reaction N2H4* → NH2NH* + H* on Rh(111) precovered with 1.3 hfac per nm², 1.57 nm² cell, hfac: hexafluoroacetylacetonate / harmonic transition-state theory on rev-vdW-DF2 (remark: this method missed its lab check on clean surfaces' barriers) / log₁₀ of the forward rate constant kf (s⁻¹) at 200 °C: 3.9 / log₁₀ of the forward rate constant kf (s⁻¹) at 300 °C: 5.6 / log₁₀ of the forward rate constant kf (s⁻¹) at 400 °C: 6.7 / log10 of the backward rate constant in site⁻¹ s⁻¹ at 300 °C and unit coverages: 3.3